compound, symmetry, case, functional, remark, net spin on all the In atoms [electrons], net spin on all the N atoms [electrons], net spin on all the O atoms [electrons], net spin on all the Ti atoms [electrons]
bixbyite In2O3, Ia-3, "N-Ti pair (N(O)–Ti(In)), charge +1, spin 1/2, on the In site with 6 O at a mean 2.19 Å, about C1 symmetry", DD-PBE0 on HSE06 geometries, this charge is never the stable one, 0.00, 0.82, 0.21, -0.03